First-principles data

1. (100) CoNi$_{2}$Au$_{3}$Sn$_{6}$ surface in No. 12, 6.3 Å thick: HSE03 (remark: doubtful) near-Fermi-level density of states (DOS, window half-width ≈ 0.2 eV) 0.617 states/eV per atom
2. CsPbI3 in Cmcm, (110) surface, 9.0 Å film: HSE12s electron affinity (EA) 2.92 eV
3. Ca$_{3}$Cu$_{2}$Ni$_{2}$As$_{4}$ in No. 164, neutral missing Ni atom, supercell of 33 atoms: DFT (PBEsol) near-Fermi-level density of states (DOS, window half-width ≈ 0.4 eV) 0.402 states/eV per atom
4. (110) La$_{5}$AgZn$_{4}$ surface in No. 123, 10.5 Å thick: HSE06 hybrid DFT (remark: doubtful: the cells may differ in a second way, such as a distortion that only some of them made, so their differences needn't come from the stated change) work function 2.92 eV